Computed values

With HSE06, we obtain for the (110) facet of two-layer pseudowollastonite (monocalcium silicate) (terminated by a half layer of CaO₂ over O, CaSiO, O, O, CaSi and 2 O, from the bulk band edges) an E_vac − E_VBM of 7.33 eV.